Formula & Symmetry & Case & Method & E_vac − E_VBM [eV] & experimental value \\
\hline
ZnI2 (zinc iodide) & P42/nmc, #137 & atomically thin sheet, N = 3 layers & HSE06@PBE & 6.59 & - \\
δ-gallium selenide & P63mc, #186 & atomically thin sheet, N = 4 layers & r2SCAN+D3(BJ) & 5.48 & GaSe (phase not stated): ionisation energy = 5.4 eV \\